ScZrRuPt in #216, biaxially strained by +2% in the (001) plane by DFT (PBEsol) (remark: without LO-TO splitting) -> highest phonon wavenumber at q = 0 (without LO–TO splitting) 269 cm^-1